{"compound": "VAgSrTe3", "space_group": "P2_1/m, No. 11", "system": "(010)-oriented surface, 8.4 Å film", "method": "PBEsol", "average nearest-neighbor distance ⟨d_NN⟩ [Å]": 2.738, "separation of the film's two opposite outermost atomic planes [Å]": 7.492, "minimum interatomic distance [Å]": 2.539}
{"compound": "Y2N", "space_group": "R-3m, No. 166", "system": "(10-11)-oriented surface, 8.9 Å film", "method": "r2SCAN", "average nearest-neighbor distance ⟨d_NN⟩ [Å]": 2.369, "separation of the film's two opposite outermost atomic planes [Å]": 7.493, "minimum interatomic distance [Å]": 2.313}
{"compound": "AlCu2Ca", "space_group": "R-3m, No. 166", "system": "(10-10)-oriented surface, 12.1 Å film", "method": "r2SCAN", "average nearest-neighbor distance ⟨d_NN⟩ [Å]": 2.560, "separation of the film's two opposite outermost atomic planes [Å]": 10.92, "minimum interatomic distance [Å]": 2.359}
{"compound": "ZrF4 (zirconium(IV) fluoride)", "space_group": "P2_1/c, No. 14", "system": "(001)-oriented surface, 3.8 Å film", "method": "HSE06", "average nearest-neighbor distance ⟨d_NN⟩ [Å]": 1.963, "separation of the film's two opposite outermost atomic planes [Å]": 3.681, "minimum interatomic distance [Å]": 1.902}
{"compound": "NbTaN", "space_group": "P2_1/m, No. 11", "system": "(010)-oriented surface, 4.6 Å film", "method": "r2SCAN", "average nearest-neighbor distance ⟨d_NN⟩ [Å]": 2.061, "separation of the film's two opposite outermost atomic planes [Å]": 2.983, "minimum interatomic distance [Å]": 1.993}
{"compound": "ordered Cd0.75Zn0.25Te", "space_group": "Pmc2_1, No. 26", "system": "(110)-oriented surface, 8.6 Å film", "method": "HSE06", "average nearest-neighbor distance ⟨d_NN⟩ [Å]": 2.687, "separation of the film's two opposite outermost atomic planes [Å]": 8.406, "minimum interatomic distance [Å]": 2.572}
{"compound": "NiCoRhIr", "space_group": "R3m, No. 160", "system": "(11-20)-oriented surface, 5.3 Å film", "method": "PBEsol", "average nearest-neighbor distance ⟨d_NN⟩ [Å]": 2.409, "separation of the film's two opposite outermost atomic planes [Å]": 3.864, "minimum interatomic distance [Å]": 2.319}
{"compound": "Lu2Pt", "space_group": "Pnma", "system": "(010) surface, 4.6 Å film", "method": "r2SCAN", "average nearest-neighbor distance ⟨d_NN⟩ [Å]": 2.698, "separation of the film's two opposite outermost atomic planes [Å]": 2.640, "minimum interatomic distance [Å]": 2.698}